compound & space group & case & method & remark & result \\
\hline
amorphous In-Ga-Zn-O (In:Ga:Zn = 3:1:1) & - & O atom (bonded to 4 In; 3.10 Å from the defect) at an O vacancy holding one H (charge -1; as H on metal; the missing O was bonded to 3 In and 1 Ga; nearest metals Ga at 1.6 Å, In at 1.8 Å, In at 2.3 Å, In at 2.7 Å and In at 3.4 Å) & HSE06 on r2SCAN geometries & such values missed their lab check; a learned potential made the glass; metals trap two of the electrons, and in HSE06 such forms are almost never as stable as charge +1 & ¹⁷O NMR quadrupolar coupling parameter C_Q 2.18 MHz \\
cadmium telluride (CdTe) & - & P$_{\mathrm{Te}}$–V$_{\mathrm{Te}}$ complex, charge +1, atom: P with 4 Cd at 2.46 to 2.54 Å, part of the defect & HSE06 ΔSCF on r2SCAN geometries & such values missed their lab check, which had only other elements & P 2p BE shift referenced to the phosphorus-on-tellurium defect with charge -1 0.60 eV \\
bilayer of GaSe-type Ga2SSe (S-Ga-Ga-Se from the bottom) on ZrS2 in AbC AccA stacking & - & anion positions in capital letters, lowest plane first, strained to remove the lattice mismatch & HSE06 on r2SCAN+rVV10 geometries & not checked against measurements & calculated bandgap energy 1.44 eV \\
CH$_3$CHOH/Mo(110) with 2.3 acac nm⁻² preadsorbed & - & 1.75 nm² cell, acac: acetylacetonate & optB88-vdW//rev-vdW-DF2 & the same calculation in rev-vdW-DF2 missed its lab check on clean surfaces; the layer has a lower arrangement that the search missed & formation energy relative to CH$_4$(g), H$_2$O(g) and H$_2$(g) 1.52 eV \\
Mg substituted for one N atom 2.4 Å below the N-terminated ε-TaN(10$\bar{1}$1) surface & - & Mg displaced from the lattice site after relaxation & RPBE on rescaled rev-vdW-DF2 geometries & the same calculation in rev-vdW-DF2 missed its lab check on pure metals; metastable, as the impurity lies over 1 eV lower away from the site & substitutional formation energy of Mg on the N site relative to bulk Mg and NH$_3$(g) − 3/2 H$_2$ 7.60 eV \\
a-HfO$_2$/a-InGaZnO$_4$ stack & - & O atom (bonded to 1 H at 0.97 Å, 1 Zn at 2.04 Å and 2 In at 2.12 to 2.32 Å; bonded to the added H; 5.4 Å into the amorphous InGaZnO4 from the interface) at interstitial H (charge +1; 5.8 Å into the amorphous InGaZnO4 from the interface) in a stack & r2SCAN ΔSCF on HSE06 geometries & atoms' shifts narrowly missed their lab check; one small model of the interface & O 1s CLS vs. the same atom with the defect absent 2.64 eV \\
amorphous oxide of In and Ga in the atomic ratio 1:5 & - & O atom (bonded to 3 Ga; 2.68 Å from the defect) (the lower in coupling of 2 such) at an O vacancy holding two H (charge 0; as two H on metals; the missing O was bonded to 3 Ga; nearest metals Ga at 1.9 Å, Ga at 2.0 Å, Ga at 2.1 Å, Ga at 3.7 Å and Ga at 3.9 Å) & HSE06 on r2SCAN geometries & such values missed their lab check; a learned potential made the glass & ¹⁷O NMR quadrupolar coupling parameter C_Q 3.79 MHz \\
gas–solid reaction ScBr$_3$(g) + 5/2 SiH$_2$Cl$_2$(g) → ScSi(s) + 3/2 SiBr$_2$(g) + 5 HCl(g), written per ScBr$_3$ molecule & - & - & RPBE//rev-vdW-DF2 & this method missed its lab check, putting depositions too far uphill & ΔE$_{rxn}$ (electronic) 6.20 eV; Gibbs free energy change at 200 °C for gaseous reactants and products each at 1 bar 4.32 eV; Gibbs free energy change at 300 °C for gaseous reactants and products each at 1 bar 3.95 eV; Gibbs free energy change at 400 °C for gaseous reactants and products each at 1 bar 3.59 eV \\
the gas-phase ligand exchange IrCl3 + SiH(CH3)3 → IrHCl2 + SiCl(CH3)3 & - & - & ωB97X-D3(BJ) & - & length of the newly formed Ir–H bond in the first product 1.54 Å; Mayer bond order of the new Ir-H bond in the first product 0.98; Hirshfeld atomic charge of iridium in product 1 0.21 e; new Si–Cl bond length in the second product 2.08 Å; MBO(Si–Cl) for the new bond in the second product 1.09; partial atomic charge of silicon in the second product (Hirshfeld method) 0.39 e \\
O diffusion along the Σ9 (221)[1-10] symmetric tilt grain boundary in fcc Au & - & - & r2SCAN & this method missed its lab check & relative stability of substitutional O (energy above the lowest-energy O state there) 0.38 eV; ΔE(O_i) relative to the most stable O state there 0.00 eV \\
Ti2AlN & P63/mmc & Na on Al's site & RPBE on r2SCAN geometries & not checked against measurements & defect formation energy of dissolved Na, chemical potentials fixed by bulk Na and bulk Al 3.01 eV \\
sublimation In2(C5H10N)2(Me)4(s) → In2(C5H10N)2(Me)4(g) (C5H10N has SMILES [NH-]C1CCCC1) & - & molecular crystal, space group P21, hypothetical packing copied from the Al analogue & rev-vdW-DF2 & this method missed its lab check on differences between like compounds; probably too high, as the crystal has no thermal expansion or disorder; the real compound may be bridged, and far less volatile & entropy change from crystal to vapour at 298 K and a pressure of 1 bar 271 J/(mol K) \\